Calculated properties

Compound; Case; Functional; Remark; IR band intensity per simulation cell (electric field along the surface normal) [km/mol]
α-cristobalite SiO2(101) surface with 4.9 single silanol groups per nm²; "band of the bend of OH bonded to Si (mixed with the Si-O stretch of OH bonded to Si; the lower in wavenumber of 2 such; one mode per cell) at the reacting site before the step O-HfCl3* + tBuOH → O-HfCl2(OtBu)* + HCl (earlier: HfCl4 binds at O-H and loses Cl as HCl), in-plane cell area of 1.6 nm²"; r²SCAN+rVV10; not checked against measurements; 98